The 155Gd Mössbauer effect in Gd₆AmO₁₂ (R-3) was studied in DFT (r2SCAN), where its isomer shift δ at the Gd site referred to a source embedded in SmPd₃ equals 0.53 mm/s, its signed quadrupole coupling constant (QCC) of Gd equals -9.35 mm/s, its Vzz(Gd) equals -21.2 ×10²¹ V/m² and its (Vxx − Vyy)/Vzz at the Gd site equals 0.41. The 155Gd Mössbauer effect in CeGdCl₃ (C2/m) was studied in DFT (r2SCAN), where its isomer shift δ at the Gd site referred to a source embedded in SmPd₃ equals 0.55 mm/s, its signed quadrupole coupling constant (QCC) of Gd equals -1.72 mm/s, its Vzz(Gd) equals -3.90 ×10²¹ V/m² and its (Vxx − Vyy)/Vzz at the Gd site equals 0.43. The 155Gd Mössbauer spectrum of KGdSiS4 (P21) was studied in r²SCAN+rVV10, where its isomer shift δ at the Gd site referred to a source embedded in SmPd₃ equals 0.56 mm/s, its signed quadrupole coupling constant (QCC) of Gd equals -3.42 mm/s, its Vzz(Gd) equals -7.78 ×10²¹ V/m² and its (Vxx − Vyy)/Vzz at the Gd site equals 0.92. Within DFT (r2SCAN), the 155Gd Mössbauer effect in CsGdZnO₃ (Cmcm) is found to have an isomer shift δ at the Gd site referred to a source embedded in SmPd₃ of 0.50 mm/s, a signed quadrupole coupling constant (QCC) of Gd of 8.81 mm/s, a Vzz(Gd) of 20.0 ×10²¹ V/m² and a (Vxx − Vyy)/Vzz at the Gd site of 0.50.